Calculated properties

Formula  Space group  Theory  Total magnetic moment per atom [μB per atom]
CrS  P6₃/mmc  BEEF-vdW  0.00